rutile-type ZrO2 by N12 -> energy of formation -3.38 eV per atom [measured: ZrO2 (monoclinic, P21/c): formation enthalpy -261.5 kcal/mol (298 K)]
Al2F3 (No. 12) by r2SCAN-L (remark: doubtful: it includes the strain energy of another functional's geometry) -> energy of formation -2.55 eV per atom
MoMnCoZn (No. 216) by TM (remark: doubtful: it includes the strain energy of another functional's geometry) -> energy of formation 0.05 eV per atom
RbKLu2P2O (No. 107) by r2SCAN -> energy of formation -1.70 eV per atom